First-principles data

ferroelectric orthorhombic HfO2, pair made of an Al-for-Hf substitution and a Sc-for-Hf substitution (Al_Hf–Sc_Hf), charge -1, spin 1/2, about C1 symmetry, nucleus: Hf with 7 O at 2.06 to 2.33 Å, 3.61 Å from the atom with the most spin / PBEsol on HSE06 geometries (remark: this charge is never the stable one; the electron may be partly the host's own) / net spin within the atom's Voronoi cell 0.000 electrons
4H-SiC, pair made of a Ti-for-Si substitution and an interstitial N atom (Ti_Si–N_i), 4H polytype, charge 0, spin 1/2, on the quasi-cubic site of Si, about Cs symmetry, nucleus: Ti with 1 N at 1.92 Å and 4 C at 2.01 to 2.06 Å, part of the defect, 1.92 Å from the atom with the most spin / PBEsol on HSE06 geometries / net spin within the atom's Voronoi cell 0.015 electrons
diamond cubic Si, pair made of Te on a lattice site and Zn on a lattice site (Te_Si–Zn_Si), charge +1, spin 1/2, about Cs symmetry, nucleus: Si with 4 Si at 2.36 to 2.37 Å, 3.8 Å from the atom with the most spin, mean of 2 alike / PBEsol on HSE06 geometries (remark: probably depends on the cell's size) / net spin within the atom's Voronoi cell 0.022 electrons